hexagonal TiZrN2 (titanium zirconium nitride) in No. 187
functional: GGA-PBE
density of states within about 0.2 eV of the Fermi level: 0.289 states/eV per atom
mean Fermi velocity: 4.084 10⁵ m/s

InGaNAs in P3m1, +2.4% uniaxial strain along [0001]
functional: GGA-PBEsol
density of states within about 0.2 eV of the Fermi level: 0.121 states/eV per atom
energy relative to the unstrained cell: 5.023 meV/atom
uniaxial stress, positive in tension: 3.650 GPa